Calculated properties

We ran r2SCAN with semicore states on an O atom (bonded to 2 In and 1 Ga at 1.88 to 2.16 Å) in InGaZnO4 (amorphous, low density, 5.53 g/cm³) (defect-free quenched configuration #3) (remark: such values missed their lab check; a learned potential made the glass) and found that its C_Q(¹⁷O) is 4.79 MHz.
We ran HSE06 on r2SCAN geometries on an O atom (bonded to 3 In and 1 Zn; 3.23 Å from the defect) at interstitial H (charge -1; as H on metal; nearest metals In at 1.9 Å, In at 2.1 Å, In at 3.6 Å, In at 3.7 Å and In at 3.8 Å) in non-crystalline In-Zn oxide of metal composition In:Zn = 2:1 (remark: such values missed their lab check; a learned potential made the glass; usually not the lowest form at this charge) and found that its C_Q(¹⁷O) is 1.21 MHz.
We ran HSE06 on r2SCAN geometries on an O atom (bonded to 4 Zn; 3.46 Å from the defect) at an O vacancy (charge +2; the missing O was bonded to 1 In and 3 Zn; nearest metals Zn at 1.7 Å, In at 2.0 Å, Zn at 2.6 Å, Zn at 3.1 Å and Zn at 3.2 Å) in non-crystalline In-Zn oxide of metal composition In:Zn = 1:3 (remark: such values missed their lab check; a learned potential made the glass) and found that its C_Q(¹⁷O) is 1.64 MHz.
We ran r2SCAN on an O atom (bonded to 2 In and 1 Ga at 1.79 to 2.12 Å) in amorphous In-Ga-Zn oxide (In:Ga:Zn = 10:1:1) (defect-free, quenched sample 1) (remark: such values missed their lab check; a learned potential made the glass) and found that its C_Q(¹⁷O) is 4.94 MHz and its asymmetry ηQ of the quadrupole coupling tensor is 0.34.
We ran r2SCAN with semicore states on an O atom (bonded to 3 Ga at 1.81 to 1.94 Å) in non-crystalline In-Ga oxide of metal composition In:Ga = 1:1 (defect-free quenched configuration #2) (remark: such values missed their lab check; a learned potential made the glass) and found that its C_Q(¹⁷O) is 5.86 MHz.
When an O atom (bonded to 1 In, 1 Ga and 1 Zn; 3.44 Å from the defect) at interstitial H (charge -1; as H on metal; nearest metals Ga at 1.6 Å, In at 2.4 Å, Zn at 2.9 Å, Ga at 2.9 Å and Ga at 3.0 Å) in amorphous mixed oxide of indium, gallium and zinc in the atomic proportions 1:3:6 is calculated with HSE06 on r2SCAN geometries (remark: such values missed their lab check; a learned potential made the glass; usually not the lowest form at this charge), the C_Q(¹⁷O) is 6.09 MHz.
We ran HSE06 on r2SCAN geometries on an O atom (bonded to 1 In and 3 Zn at 1.98 to 2.17 Å) in amorphous mixed oxide of indium, gallium and zinc in the atomic proportions 5:1:6 (defect-free quenched configuration #2) (remark: such values missed their lab check; a learned potential made the glass) and found that its C_Q(¹⁷O) is -5.21 MHz.
We ran HSE06 on r2SCAN geometries on an O atom (bonded to 2 In and 1 Zn; 3.36 Å from the defect) at an O vacancy holding one H (charge -1; as H on metal; the missing O was bonded to 2 In and 2 Ga; nearest metals Ga at 2.0 Å, In at 2.1 Å, In at 2.2 Å, Ga at 2.2 Å and In at 3.5 Å) in amorphous In-Ga-Zn oxide (In:Ga:Zn = 3:2:1) (remark: such values missed their lab check; a learned potential made the glass; metals trap two of the electrons, and in HSE06 such forms are almost never as stable as charge +1) and found that its C_Q(¹⁷O) is 5.07 MHz.
When an O atom (bonded to 3 In and 1 Zn; 3.74 Å from the defect) at interstitial H (charge +1; as a hydroxyl; nearest metals In at 2.5 Å, In at 2.7 Å, Zn at 2.8 Å, In at 2.9 Å and In at 3.0 Å) in amorphous In-Ga-Zn oxide (In:Ga:Zn = 5:1:3) is calculated with r2SCAN (remark: such values missed their lab check; a learned potential made the glass), the C_Q(¹⁷O) is -1.86 MHz and the asymmetry ηQ of the quadrupole coupling tensor is 0.42.
When an O atom (bonded to 1 Ga and 2 Zn; 3.63 Å from the defect) at interstitial H (charge -1; as H on metal; nearest metals Zn at 1.6 Å, Zn at 1.8 Å, Zn at 1.9 Å, Zn at 3.3 Å and Zn at 3.4 Å) in non-crystalline Ga-Zn oxide of metal composition Ga:Zn = 1:5 is calculated with HSE06 on r2SCAN geometries (remark: such values missed their lab check; a learned potential made the glass; usually not the lowest form at this charge; the sign means little, as η is near 1), the C_Q(¹⁷O) is -5.34 MHz.
When an O atom (bonded to 4 In; 3.58 Å from the defect) at interstitial H (charge -1; as a hydroxyl; nearest metals In at 2.6 Å, In at 2.7 Å, In at 2.8 Å, In at 2.9 Å and In at 3.0 Å) in amorphous In2O3 is calculated with HSE06 on r2SCAN geometries (remark: such values missed their lab check; a learned potential made the glass; metals trap two of the electrons, and in HSE06 such forms are almost never as stable as charge +1; includes a lasting rearrangement of the glass), the C_Q(¹⁷O) is 2.21 MHz.
When an O atom (bonded to 2 In and 1 Ga; 3.89 Å from the defect) at an O vacancy holding two H (charge +2; as one H on metal and a hydroxyl; the missing O was bonded to 2 In and 2 Ga; nearest metals Ga at 2.0 Å, In at 2.2 Å, Ga at 2.2 Å, In at 2.7 Å and Ga at 3.4 Å) in non-crystalline In-Ga oxide of metal composition In:Ga = 3:1 is calculated with LAK on r2SCAN geometries (remark: such values missed their lab check; a learned potential made the glass), the C_Q(¹⁷O) is 4.30 MHz.
We ran HSE06 on r2SCAN geometries on an O atom (bonded to 2 In and 1 Ga; 3.39 Å from the defect) at interstitial H (charge +1; as a hydroxyl; nearest metals Zn at 2.3 Å, In at 2.5 Å, Zn at 2.6 Å, In at 2.6 Å and In at 2.8 Å) in amorphous mixed oxide of indium, gallium and zinc in the atomic proportions 2:2:1 (remark: such values missed their lab check; a learned potential made the glass) and found that its C_Q(¹⁷O) is 5.40 MHz.
When an O atom (bonded to 2 In and 1 Ga at 1.87 to 2.10 Å) in amorphous In-Ga-Zn oxide (In:Ga:Zn = 2:1:1) (defect-free, quenched sample 3) is calculated with r2SCAN (remark: such values missed their lab check; a learned potential made the glass), the C_Q(¹⁷O) is 4.13 MHz and the asymmetry ηQ of the quadrupole coupling tensor is 0.03.
When an O atom (bonded to 3 Ga; 2.93 Å from the defect) at an O vacancy (charge 0; the missing O was bonded to 2 Ga and 1 Zn; nearest metals Ga at 1.6 Å, Ga at 1.8 Å, Zn at 2.5 Å, Ga at 3.0 Å and Ga at 3.3 Å) in amorphous Ga-Zn oxide (Ga:Zn = 5:1) is calculated with r2SCAN (remark: such values missed their lab check; a learned potential made the glass), the C_Q(¹⁷O) is 6.16 MHz and the asymmetry ηQ of the quadrupole coupling tensor is 0.46.
We ran r2SCAN on an O atom (bonded to 2 In, 1 Ga and 1 Zn; 2.87 Å from the defect) at interstitial H (charge +1; as a hydroxyl; nearest metals Ga at 2.3 Å, Zn at 2.5 Å, In at 2.5 Å, Ga at 2.6 Å and Zn at 2.9 Å) in amorphous mixed oxide of indium, gallium and zinc in the atomic proportions 2:1:2 (remark: such values missed their lab check; a learned potential made the glass) and found that its C_Q(¹⁷O) is 2.68 MHz and its asymmetry ηQ of the quadrupole coupling tensor is 0.61.